Calculated properties

AlSbO4 (I41md), (100) surface by r2SCAN+rVV10 => semilocal ionisation energy 8.21 eV, semilocal electron affinity 5.82 eV
KHf₂₀HTe₈ (P1, no. 1) by r2SCAN+rVV10 => shear modulus 34 GPa, Young's modulus 85 GPa
BaSrI4 (P212121), (310) surface by r2SCAN+rVV10 => surface energy 0.31 J/m2
CuAl2TaN4 (P-3m1), (10-11) surface by DFT (r2SCAN) => surface energy 2.14 J/m2
CrZr₁₅O₆N₁₈ (R3, no. 146), neutral point defect V_N, N-rich by DFT (r2SCAN) => formation energy -0.52 eV
RbLiCa2I6 (P-1) by r2SCAN+rVV10 => formation energy -1.70 eV/atom
BaCo₂B₂ (I4/mmm, no. 139) by DFT (r2SCAN) => magnetic moment 0.00 μB/atom
V19S36 (P1) by r2SCAN, for its lowest face => surface energy 0.14 J/m², work function 5.85 eV
MnSnAs2 (I-42d) by DFT (r2SCAN) => formation energy -0.23 eV/atom
BaCu3GeO (I4/mmm) by r2SCAN+rVV10 => formation energy -0.87 eV/atom
Lu₃SiC (Cmcm, no. 63) by DFT (r2SCAN) (remark: the magnetic order is undecided) => largest atomic moment 0.11 μB, magnetisation 0.13 T, size of the spin polarisation at Fermi level 24 %
CuInSi2P4 (I-42m) by HSE06+D3 => formation energy -0.21 eV/atom
Li₆Ba₂MgO₆ (R3̄, no. 148) by DFT (r2SCAN) => volume 12.6 Å³/atom
NaWS₃ (P1̄, no. 2) by G0W0 with spin-orbit coupling => calculated band gap 2.47 eV
corundum-type vanadium sesquioxide by hybrid DFT (HSE06) => calculated band gap 1.70 eV [observed: V2O3 (phase not stated): band gap 0.6 eV (approximate, insulating phase below about 150 K)]
Ag₃₁Cu₁₅Hg₂(PO₄)₁₆ (P1, no. 1) by DFT (r2SCAN) => density 6.26 g/cm³, energy above competing phases 77 meV/atom, cohesive energy 4.24 eV/atom, states at Fermi level 0.00 per eV per atom
TiNi₆Pt₄ZnAl₈ (P4/mmm, no. 123) by DFT (r2SCAN) => density 9.44 g/cm³, energy above competing phases 36 meV/atom, cohesive energy 5.05 eV/atom, states at Fermi level 0.40 per eV per atom
LiSi4Te (P-3m1) by r2SCAN+rVV10 => magnetic moment 0.00 μB/atom
PtAg₃ (Pm3̄m, no. 221) by DFT (r2SCAN) (remark: with spin-orbit coupling) => energy above competing phases 37 meV/atom
Ta₃Ir₄Al₂Sb₃ (P4̄2m, no. 111) by r2SCAN+rVV10 => volume 19.1 Å³/atom
Ti₇V₂Sn₂C₈ (R3̄m, no. 166) by DFT (r2SCAN) => formation energy -0.77 eV/atom
MgGa₂GeP₄ (Pmn2₁, no. 31) by DFT (r2SCAN) => volume 21.2 Å³/atom
MgMnTa₄O₁₂ (Cmmm, no. 65) by hybrid DFT (HSE06) => magnetic moment 0.00 μB/atom
RuTaO5 (P2/c) by DFT (r2SCAN) => formation energy -2.04 eV/atom
monoclinic cupric oxide by r2SCAN+U+rVV10 => calculated least direct gap 1.82 eV
PdBi₃ (P2/c, no. 13) by DFT (r2SCAN) => volume 27.7 Å³/atom
(001) SrRu₂As₂ surface (I4/mmm, no. 139) by DFT (r2SCAN) => surface energy 0.73 J/m2
Na₂Th₂Ir₅Si₅ (Amm2, no. 38) by r2SCAN+rVV10 => formation energy -0.86 eV/atom
Ca3SiO5 (I4/mcm) by DFT (r2SCAN) => density 3.47 g/cm³, cohesive energy 6.03 eV/atom [observed: Ca3SiO5 (phase not stated): density 3.16 g/cm³]
HgMn₆O₁₃ (P1̄, no. 2) by r2SCAN+U => density 4.98 g/cm³, energy above competing phases 40 meV/atom
Sc2HfO5 (Cmc21) by DFT (r2SCAN) => electronic permittivity 3.88, lowest optical vibration at Γ 90 cm⁻¹, highest vibration at Γ, with the longitudinal shift 817 cm⁻¹
WCS (P6₃mc, no. 186) by hybrid DFT (HSE06) => formation energy 0.11 eV/atom